Simulation summary

crystal; case; measured; theory; ionization potential [eV]
(001) B1 MgO surface; film thickness 8.5 Å; MgO (Fm-3m): ionisation energy 9.1 eV (UPS); PBE+D4; 5.19